[ωB97M-V/SMD//B3LYP-D4] second transition state in the aqueous cleavage of the Si-O bond of SiF2-O in the ring SiF2O(SiH2O)4 (a cluster model of SiO2) by OH⁻, 3 further explicit waters, etchant at 1 mol/L, associative path; at this point: Si-O breaks: Wiberg bond order (WBO) of the silicon–oxygen bond to the leaving group = 0.09, partial charge on the central Si from IAO population analysis = 2.02 e, IAO charge q(O) of the leaving atom = -1.04 e
[ωB97M-V/SMD//B3LYP-D4] second transition state in the aqueous cleavage of the Si-O bond of Si(OSiH3)3-OSiH3 (a cluster model of SiO2) by acid hydrolysis with H3O⁺, 3 further explicit waters, etchant at 1 mol/L, associative path; at this point: H transfer: Wiberg bond order (WBO) of the silicon–oxygen bond to the leaving group = 0.46, partial charge on the central Si from IAO population analysis = 1.88 e, IAO charge q(O) of the leaving atom = -0.88 e
[ωB97M-V/SMD//B3LYP-D4] second transition state in the aqueous cleavage of the Si-O bond of Si(OSi(OH)3)2F-OSi(OH)3 (a cluster model of SiO2) by HF2⁻, 3 further explicit waters, etchant at 1 mol/L, associative path; at this point: H transfer: Wiberg bond order (WBO) of the silicon–oxygen bond to the leaving group = 0.41, partial charge on the central Si from IAO population analysis = 1.98 e, IAO charge q(O) of the leaving atom = -0.91 e
[ωB97M-V/SMD//B3LYP-D4] third intermediate in the aqueous cleavage of the Si-O bond of Si(OH)F2-OSi(OH)3 (a cluster model of SiO2) by water (helped by H3PO4), 3 further explicit waters, etchant at 1 mol/L, associative path; at this point: adduct: Wiberg bond order (WBO) of the silicon–oxygen bond to the leaving group = 0.39, partial charge on the central Si from IAO population analysis = 1.99 e, IAO charge q(O) of the leaving atom = -0.86 e
[ωB97M-V/SMD//B3LYP-D4] the second intermediate in the aqueous cleavage of the Si-O bond of Si(OH)3-OSi(OH)3 (a cluster model of SiO2) by HF with HCl, 3 further explicit waters, etchant at 1 mol/L, its parts already together, associative path; at this point: adduct: Wiberg bond order (WBO) of the silicon–oxygen bond to the leaving group = 0.37, partial charge on the central Si from IAO population analysis = 1.94 e, IAO charge q(O) of the leaving atom = -0.86 e, WBI of the newly formed Si–F bond = 0.53
[ωB97M-V/SMD//B3LYP-D4] first TS in the Si-O bond-breaking reaction of H2PO4⁻(aq) with the SiO2 model cluster Si(OSiH3)2F-OSiH3, 3 further explicit waters, etchant at 1 mol/L, associative path; at this point: Si-O forms: Wiberg bond order (WBO) of the silicon–oxygen bond to the leaving group = 0.75, partial charge on the central Si from IAO population analysis = 1.95 e, IAO charge q(O) of the leaving atom = -1.01 e, Wiberg index of the developing Si···O bond = 0.18
[ωB97M-V/SMD//B3LYP-D4] the first intermediate in the aqueous cleavage of the Si-O bond of Si(OSiH3)F2-OSiH3 (a cluster model of SiO2) by HCl, 3 further explicit waters, etchant at 1 mol/L, its parts already together, associative path; at this point: adduct: Wiberg bond order (WBO) of the silicon–oxygen bond to the leaving group = 0.70, partial charge on the central Si from IAO population analysis = 1.98 e, IAO charge q(O) of the leaving atom = -1.02 e
[ωB97M-V/SMD//B3LYP-D4] the first transition state in the aqueous cleavage of the Si-O bond of Si(OSiH3)F2-OSiH3 (a cluster model of SiO2) by water (helped by HF), 3 further explicit waters, etchant at 1 mol/L, associative path; at this point: Si-O forms: Wiberg bond order (WBO) of the silicon–oxygen bond to the leaving group = 0.74, partial charge on the central Si from IAO population analysis = 2.01 e, IAO charge q(O) of the leaving atom = -1.02 e, Wiberg index of the developing Si···O bond = 0.20
[ωB97M-V/SMD//B3LYP-D4] intermediate in the aqueous cleavage of the Si-O bond of Si(OH)3-OSi(OH)3 (a cluster model of SiO2) by water (helped by HF), 3 further explicit waters, etchant at 1 mol/L, associative path; at this point: adduct: Wiberg bond order (WBO) of the silicon–oxygen bond to the leaving group = 0.56, partial charge on the central Si from IAO population analysis = 1.88 e, IAO charge q(O) of the leaving atom = -1.04 e
[ωB97M-V/SMD//B3LYP-D4] first transition state in the aqueous cleavage of the Si-O bond of Si(CH3)2F-OSiH3 (a cluster model of a low-k organosilicate) by HF2⁻, 3 further explicit waters, etchant at 1 mol/L, associative path; at this point: Si-F forms: Wiberg bond order (WBO) of the silicon–oxygen bond to the leaving group = 0.72, partial charge on the central Si from IAO population analysis = 1.76 e, IAO charge q(O) of the leaving atom = -1.01 e, Wiberg index of the developing Si···F bond = 0.14
[ωB97M-V/SMD//B3LYP-D4] the fourth intermediate in the aqueous cleavage of the Si-O bond of Si(OSiH3)3-OH (a cluster model of SiO2) by HF with HCl, 3 further explicit waters, etchant at 1 mol/L, its parts already together, associative path; at this point: adduct: Wiberg bond order (WBO) of the silicon–oxygen bond to the leaving group = 0.31, partial charge on the central Si from IAO population analysis = 1.93 e, IAO charge q(O) of the leaving atom = -0.68 e, WBI of the newly formed Si–F bond = 0.53
[ωB97M-V/SMD//B3LYP-D4] first transition state in the aqueous cleavage of the Si-O bond of Si(OH)3-OSn(OH)3 (a cluster model of a silicate of Sn) by water, 3 further explicit waters, in pure water, associative path; at this point: Si-O forms and H transfer: Wiberg bond order (WBO) of the silicon–oxygen bond to the leaving group = 0.58, partial charge on the central Si from IAO population analysis = 1.88 e, IAO charge q(O) of the leaving atom = -0.85 e, Wiberg index of the developing Si···O bond = 0.46